Simulation summary

PET-OMat-S (machine-learned potential) gives Zn3Al3As2PS3 (space group Cm, #8) a volume per atom of 21.5 A^3/atom.
r²SCAN gives a (11-20)-cut slab of Rh2CoAl (about 8 Å thick, with Ga for the outermost Al) a magnetic moment of 0.60 μB/atom.